First-principles data

r2SCAN meta-GGA predicts that substitutional tellurium on the bromine site in a sheet of CuC2NH2Br (Te doping level: 25%) has a distance between the outermost atomic planes of 4.177 Å, a doped-site bond distance d_avg, averaged over the 3 nearest neighbours of 2.518 Å and a ΔA_atom/A_atom of 0.273 %.
optB88-vdW predicts that a two-dimensional structure of Bi2Te3-type indium(III) telluride (R-3m, #166) (2-layer stack) has a D(E) averaged from about 0.2 eV below to about 0.2 eV above EF of 0.401 states/eV per atom.
WC gives the (101) La2Cu2Ga surface (P4/mbm, #127) (film thickness 7.0 Å) a vacuum work function of 2.36 eV.
HSE06 hybrid DFT predicts that a neutral tellurium antisite on the lead site in PbCdSeTe (R3m, #160) (28 atoms per supercell) has a computed largest spacing between adjacent energy levels near the Fermi level of 1.022 eV and a computed E_gap (HOMO-LUMO) of 0.000 eV.
r2SCAN meta-GGA predicts that Au9Sn (C2/m, #12) has a minimum atomic pair distance r_min of 2.880 Å.
r2SCAN meta-GGA gives Pb substituting for Ge in Hf2Ge (I4/mcm) (1 in 8) a lattice parameter a of 6.652 Å, a c-axis length of 5.337 Å, a doped-site bond distance d_avg, averaged over the 10 nearest neighbours of 2.887 Å and a relative change in mean atomic volume of 2.526 %.
rev-vdW-DF2 predicts that AgGaP2Se5S (P1, #1) has a mean atomic volume of 23.3 Å^3/atom.
B1WC predicts that Ba4Te2PS7 (P1, #1) (distant dopant pair) has a computed largest spacing between adjacent energy levels near the Fermi level of 1.462 eV and a computed E_gap (HOMO-LUMO) of 1.462 eV.
SOGGA11 predicts that Pb substituting for Ta in D022 TaPd3 (I4/mmm) (1 in 9) (remark: doubtful: it includes the strain energy of another functional's geometry) has an energy of substitution of 1.01 eV.
GGA-PBEsol gives substitutional cadmium on the indium site (next to 1 P and 3 Sb) in In3Ga3PSb5 (Cm, #8) (sublattice concentration 1/9) a computed E_gap (HOMO-LUMO) of 0.000 eV.
vdW-DF2 predicts that La4AlSbSe2 (P2/m, #10) has a D(E) averaged from about 0.4 eV below to about 0.4 eV above EF of 0.631 states/eV per atom.
GGA-PBEsol gives the (100) Pt4Cu5Al surface (P-1, #2) (film thickness 8.4 Å) a vacuum work function of 4.98 eV.
GGA-PBEsol gives the (100) Cs2CuAuBr6 surface (I4/mmm, #139) (film thickness 7.5 Å) an ionisation energy of 6.12 eV.
HSE06 hybrid DFT gives a neutral selenium antisite on the tellurium site (site 1 of 3) in Cd5ZnSe3Te3 (P3m1, #156) (36 atoms per supercell) a mean outward relaxation of the nearest neighbours around the defect of -0.136 Å and a largest atomic shift in the host crystal of 0.137 Å.
HSE06 hybrid DFT gives a neutral vacancy on the sodium sublattice (site 2 of 2) in Na2LiTlCl6 (R3, #146) (40 atoms per supercell) a net spin magnetisation per cell of 1 μ_B.
HSE06 hybrid DFT gives LaPt3Al2 (P6/mmm, #191) a D(E) averaged from about 0.4 eV below to about 0.4 eV above EF of 0.297 states/eV per atom.
GGA-PBEsol predicts that Rb2TaCl6 (Fm-3m, #225) has a Poisson's ratio νH in the Hill approximation of 0.270, a polycrystalline longitudinal sound velocity of 2.511 km/s, a polycrystalline shear wave velocity of 1.409 km/s and a ΘD (elastic) of 155.1 K.
rVV10 predicts that SbSeS (Cm, #8) has a mh* (harmonic average over directions) of 0.291 m_0 and a formation energy referenced to the C2/m phases of SbSe2 and SbS2 of 9.077 meV atom⁻¹.
r2SCAN+SOC gives the (001) MgIn8 surface (I4/mmm, #139) (film thickness 7.3 Å) a vacuum work function of 4.08 eV.
HSE06 hybrid DFT gives InGa4As4Sb (Cm, #8) a mean atomic volume of 25.1 Å^3/atom.
HSE06 hybrid DFT predicts that the (11-20) KVSe2 surface (P63/mmc, #194) (film thickness 5.2 Å) (remark: doubtful: the cells may differ in a second way, such as a distortion that only some of them made, so their differences needn't come from the stated change) has an ionisation energy of 4.46 eV.
GGA-PBEsol gives Ta2TiMo5 (Fmmm) a D(E) averaged from about 0.4 eV below to about 0.4 eV above EF of 0.750 states/eV per atom.
r2SCAN+SOC predicts that cobalt sulfarsenide (Pmn21, #31) (remark: doubtful: the gap is so narrow that the bands may be crossed or inverted) has a computed direct band gap of 1.037 eV.
r2SCAN meta-GGA predicts that substitutional magnesium on the tin site in chalcopyrite cadmium tin arsenide (I-42d, #122) (sublattice concentration 1/8) has an energy of substitution of 0.46 eV.